- delta-H2Ti, F incorporated on the H sublattice (F(H)), 1/16 substitution: GGA-PBE lattice constant a 4.487 Å, average nearest-neighbor distance at the 4-coordinate dopant site 2.036 Å, change in average atomic volume 4.442 %